Computed values

compound  symmetry  system  method  remark  result  experiment
Y2PdSb2  R3m  -  r2SCAN  -  net magnetic moment μ 0.00 μB per atom  -
CaCr(PO4)2  C2/m  -  r2SCAN  -  energy of the first peak relative to the first inflection point 6.2 eV  -
Mg2SnS4  Pnma  -  HSE06  -  net magnetic moment μ 0.00 μB per atom  -
Hf2PbC MAX phase  -  -  r2SCAN  -  shear modulus G 82.2 GPa; Young's modulus 205 GPa  -
Th2Hg (332) surface  I4/mcm  -  r2SCAN+rVV10  -  surface formation energy 1.33 J/m²  -
Cd2TeS (11-20) surface  R3m  -  r2SCAN+rVV10  -  surface formation energy 0.35 J/m²  -
InAsSe  Pnma  -  vdW-DF-cx  -  formation energy -0.28 eV atom⁻¹  -
UCo2Ge2 (102) surface  I4/mmm  -  r2SCAN  -  surface formation energy 1.61 J/m²  -
CrTaO4  I41md  -  r2SCAN+U, with HSE06's ε∞  -  εs 26.5  CrTaO4 (P42/mnm): static permittivity = 9.7 (ceramic, at 4 GHz)
quadruple perovskite NdCu3Fe4O12  -  gap: HSE06, wavelength: 248, period: 100, width: 30, height: 100  r2SCAN+U with the gap of HSE06, with independent particles  -  film refractive index at 248 nm 2.75; film extinction coefficient at 248 nm 1.61  -
CuBe2GaS4  I-42m  -  r2SCAN  -  atomic volume 16.5 A^3/atom  -
Sc3Te4  I-43d  -  r2SCAN  -  formation energy -1.19 eV atom⁻¹  -
MnInAlS4  I-4  -  HSE06, on the structure from r2SCAN  -  electronic contribution to the dielectric constant 4.88  -
chalcopyrite MgGeAs2  -  -  r2SCAN+rVV10  without LO-TO splitting  maximum zone-center phonon frequency (no LO-TO splitting) 297 cm-1  -
BaLaSb  I4/mmm  -  r2SCAN  -  crystal density 5.69 g/cc; energy relative to competing phases 20 meV/atom; energy of cohesion 3.92 eV atom⁻¹; DOS(EF) 0.93 per eV per atom  -
CaGa2Si2O8  P-1  gap: HSE06, wavelength: 589, thickness: 500  r2SCAN+rVV10 with independent particles and HSE06's gap, at long wavelengths  -  zero-frequency IPA refractive index n(0) 1.62; Δn(ω→0) in the IPA 0.026  -